First-principles data

At the LC-ωPBE-D3(BJ)/SMD//B3LYP-D4 level, the aqueous cleavage of the Si-C bond of Si(OH)2F-CH2SiH3 (a cluster model of SiC or SiCO) by water (3 further explicit waters, in pure water, associative path) (remark: this method missed its lab check) shows a Gibbs energy of the reactant complex relative to the separated reactants (25 °C) of 11.3 kJ/mol, a Gibbs energy of the intermediate relative to the separated reactants (adduct, 25 °C) of 81.9 kJ/mol, a Gibbs energy of the second transition state relative to the separated reactants (Si-C breaks and 3 H transfers, 25 °C) of 171.5 kJ/mol and a Gibbs energy of the product complex relative to the separated reactants (25 °C) of -59.0 kJ/mol.

According to r²SCAN-D4/SMD//B3LYP-D4, the aqueous oxidation of the Si-C bond of Si(OH)3-CH2SiH3 (a cluster model of SiC or SiCO) by H2O2 (3 further explicit waters, etchant at 1 mol/L, multistep oxidation) (remark: this method missed its lab check) has a Gibbs energy of the reactant complex relative to the separated reactants (25 °C) of 11.0 kJ/mol, a Gibbs energy of the intermediate relative to the separated reactants (adduct, 25 °C) of 83.7 kJ/mol, a Gibbs energy of the second transition state relative to the separated reactants (C-O forms, Si-C breaks, O-O breaks and H transfer, 25 °C) of 115.0 kJ/mol and a Gibbs energy of the product complex relative to the separated reactants (25 °C) of -299.4 kJ/mol.

According to DLPNO-CCSD(T)/CBS//B3LYP-D4 plus ωB97M-V/SMD solvation, the aqueous reaction in which the HO2⁻ anion oxidizes the germanium–silicon bond of the SiGe model cluster Ge(SiH3)(OH)2-SiH3 (1 further explicit water, etchant at 1 mol/L, multistep oxidation) (remark: this method missed its lab check; with so few waters the separated reactants lie too high, so the etchant seems too reactive) has a Gibbs energy of the reactant complex relative to the separated reactants (25 °C) of 6.7 kJ/mol, a Gibbs energy of the first transition state relative to the separated reactants (Si-O forms, 25 °C) of 15.6 kJ/mol, a Gibbs energy of the first intermediate relative to the separated reactants (with the bond whole, 25 °C) of -20.8 kJ/mol, a Gibbs energy of the second intermediate relative to the separated reactants (with the bond broken and nothing in its place, 25 °C) of -31.2 kJ/mol, a Gibbs energy of the third transition state relative to the separated reactants (Ge-O forms and O-O breaks, 25 °C) of 1.3 kJ/mol and a Gibbs energy of the product complex relative to the separated reactants (25 °C) of -470.7 kJ/mol.

At the r²SCAN-D4/SMD//B3LYP-D4 level, the reaction of OH⁻ with the SiGe oxide model cluster SiF3-OGe(OH)3 in water that breaks the Si–O bond (3 further explicit waters, etchant at 1 mol/L, associative path) (remark: this method missed its lab check) shows a Gibbs energy of the reactant complex relative to the separated reactants (25 °C) of -28.7 kJ/mol, a Gibbs energy of the first transition state relative to the separated reactants (Si-O forms and H transfer, 25 °C) of -13.6 kJ/mol, a Gibbs energy of the first intermediate relative to the separated reactants (adduct, 25 °C) of -86.5 kJ/mol, a Gibbs energy of the second transition state relative to the separated reactants (Si-O forms, 25 °C) of -49.3 kJ/mol, a Gibbs energy of the second intermediate relative to the separated reactants (adduct, 25 °C) of -50.3 kJ/mol and a Gibbs energy of the third transition state relative to the separated reactants (3 H transfers, 25 °C) of -35.1 kJ/mol.

At the r²SCAN-D4/SMD//B3LYP-D4 level, the aqueous cleavage of the Zr-O bond of Zr(OH)2F-OZr(OH)3 (a cluster model of ZrO2) by HF2⁻ (3 further explicit waters, etchant at 1 mol/L, a path on which the metal first binds the new group) (remark: this method missed its lab check; includes the metal's uptake of water; the metal may hold too few waters; forms with a further bridge, which can be much lower, were left out) shows a Gibbs energy of the reactant complex relative to the separated reactants (25 °C) of -65.5 kJ/mol, a Gibbs energy of the first transition state relative to the separated reactants (Zr-F forms, 25 °C) of -52.9 kJ/mol, a Gibbs energy of the first intermediate relative to the separated reactants (with the bond whole and a new group other than water on the metal, 25 °C) of -121.9 kJ/mol, a Gibbs energy of the second transition state relative to the separated reactants (Zr-F forms, 25 °C) of -88.4 kJ/mol, a Gibbs energy of the second intermediate relative to the separated reactants (with the bond whole and a new group other than water on the metal, 25 °C) of -153.6 kJ/mol and a Gibbs energy of the third transition state relative to the separated reactants (Zr-O breaks, 25 °C) of -100.9 kJ/mol.

According to LC-ωPBE-D3(BJ)/SMD//B3LYP-D4, the aqueous cleavage of the B-N bond of B(OH)2-NHB(NH2)2 (a cluster model of boron nitride) by water (helped by H3PO4) (3 further explicit waters, etchant at 1 mol/L, associative path) (remark: this method missed its lab check) has a Gibbs energy of the reactant complex relative to the separated reactants (25 °C) of -4.8 kJ/mol, a Gibbs energy of the first transition state relative to the separated reactants (B-O forms, 25 °C) of 38.3 kJ/mol, a Gibbs energy of the first intermediate relative to the separated reactants (adduct, 25 °C) of 13.3 kJ/mol, a Gibbs energy of the second intermediate relative to the separated reactants (adduct, 25 °C) of -1.6 kJ/mol, a Gibbs energy of the third transition state relative to the separated reactants (B-N breaks, 25 °C) of 19.0 kJ/mol and a Gibbs energy of the product complex relative to the separated reactants (25 °C) of -29.1 kJ/mol.

According to LC-ωPBE-D3(BJ)/SMD//B3LYP-D4, the aqueous cleavage of the Si-Si bond of Si(SiH3)F2-SiH3 (a cluster model of silicon) by HF with HCl (3 further explicit waters, etchant at 1 mol/L, its parts already together, associative path) (remark: this method missed its lab check) has a Gibbs energy of the reactant complex relative to the separated reactants (25 °C) of 24.6 kJ/mol, a Gibbs energy of the first transition state relative to the separated reactants (Si-F forms and H transfer, 25 °C) of 48.5 kJ/mol, a Gibbs energy of the intermediate relative to the separated reactants (adduct, 25 °C) of 43.7 kJ/mol, a Gibbs energy of the second transition state relative to the separated reactants (Si-Si breaks and H transfer, 25 °C) of 123.1 kJ/mol and a Gibbs energy of the product complex relative to the separated reactants (25 °C) of -86.8 kJ/mol.

At the LC-ωPBE-D3(BJ)/SMD//B3LYP-D4 level, the aqueous cleavage of the Si-N bond of Si(NHSiH3)2F-NHSiH3 (a cluster model of silicon nitride) by water (helped by H2PO4⁻) (3 further explicit waters, etchant at 1 mol/L, associative path) (remark: this method missed its lab check) shows a Gibbs energy of the reactant complex relative to the separated reactants (25 °C) of 27.1 kJ/mol, a Gibbs energy of the first transition state relative to the separated reactants (Si-O forms, 25 °C) of 43.1 kJ/mol, a Gibbs energy of the first intermediate relative to the separated reactants (adduct, 25 °C) of 32.3 kJ/mol, a Gibbs energy of the second transition state relative to the separated reactants (H transfer, 25 °C) of 38.8 kJ/mol, a Gibbs energy of the second intermediate relative to the separated reactants (adduct, 25 °C) of 35.7 kJ/mol and a Gibbs energy of the third transition state relative to the separated reactants (H transfer, 25 °C) of 39.9 kJ/mol.

At the r²SCAN-D4/SMD//B3LYP-D4 level, the wet-etch step in which HF and H3O⁺ in water jointly break the Ti-O bond of the TiO2 cluster model Ti(OH)2F-OTi(OH)3 (3 further explicit waters, etchant at 1 mol/L, its parts already together, a path on which the metal first binds the new group) (remark: this method missed its lab check; includes the metal's uptake of water; the metal may hold too few waters; forms with a further bridge, which can be much lower, were left out) shows a Gibbs energy of the reactant complex relative to the separated reactants (25 °C) of -8.8 kJ/mol, a Gibbs energy of the first intermediate relative to the separated reactants (with the bond whole and a new group other than water on the metal, 25 °C) of -64.5 kJ/mol, a Gibbs energy of the second transition state relative to the separated reactants (H transfer, 25 °C) of -35.7 kJ/mol, a Gibbs energy of the second intermediate relative to the separated reactants (with the bond whole and a new group other than water on the metal, 25 °C) of -38.8 kJ/mol, a Gibbs energy of the third transition state relative to the separated reactants (Ti-O breaks, 25 °C) of -9.0 kJ/mol and a Gibbs energy of the product complex relative to the separated reactants (25 °C) of -28.6 kJ/mol.

At the r²SCAN-D4/SMD//B3LYP-D4 level, the aqueous-phase attack of the H2PO4⁻ ion that cleaves the Si–N bond of SiF3-N(SiH3)2 (a cluster representing silicon nitride) (3 further explicit waters, etchant at 1 mol/L, associative path) (remark: this method missed its lab check) shows a Gibbs energy of the reactant complex relative to the separated reactants (25 °C) of 27.6 kJ/mol, a Gibbs energy of the first transition state relative to the separated reactants (Si-O forms, 25 °C) of 34.7 kJ/mol, a Gibbs energy of the first intermediate relative to the separated reactants (adduct, 25 °C) of 30.5 kJ/mol, a Gibbs energy of the second transition state relative to the separated reactants (H transfer, 25 °C) of 26.6 kJ/mol, a Gibbs energy of the second intermediate relative to the separated reactants (adduct, 25 °C) of -23.2 kJ/mol and a Gibbs energy of the third transition state relative to the separated reactants (Si-O forms, 25 °C) of 12.6 kJ/mol.

At the ωB97M-V/SMD//B3LYP-D4 level, the aqueous cleavage of the Si-N bond of Si(OH)2-NH in the ring Si(OH)2NH(SiH2NH)2 (a cluster model of silicon nitride) by H3PO4 (3 further explicit waters, etchant at 1 mol/L, associative path) (remark: this method missed its lab check) shows a Gibbs energy of the reactant complex relative to the separated reactants (25 °C) of 13.2 kJ/mol, a Gibbs energy of the first transition state relative to the separated reactants (Si-O forms, 25 °C) of 30.3 kJ/mol, a Gibbs energy of the first intermediate relative to the separated reactants (adduct, 25 °C) of 6.2 kJ/mol, a Gibbs energy of the second intermediate relative to the separated reactants (adduct, 25 °C) of 12.0 kJ/mol, a Gibbs energy of the second transition state relative to the separated reactants (H transfer, 25 °C) of 16.5 kJ/mol and a Gibbs energy of the third intermediate relative to the separated reactants (adduct, 25 °C) of 12.8 kJ/mol.

According to r²SCAN-D4/SMD//B3LYP-D4, the aqueous cleavage of the Ge-S bond of Ge(OH)3-SGeH3 (a cluster model of sulfur-passivated germanium) by H3PO4 (3 further explicit waters, etchant at 1 mol/L, associative path) (remark: this method missed its lab check) has a Gibbs energy of the reactant complex relative to the separated reactants (25 °C) of 15.5 kJ/mol, a Gibbs energy of the first transition state relative to the separated reactants (Ge-O forms and H transfer, 25 °C) of 54.4 kJ/mol, a Gibbs energy of the intermediate relative to the separated reactants (adduct, 25 °C) of 21.1 kJ/mol, a Gibbs energy of the second transition state relative to the separated reactants (Ge-S breaks and H transfer, 25 °C) of 70.0 kJ/mol and a Gibbs energy of the product complex relative to the separated reactants (25 °C) of 30.5 kJ/mol.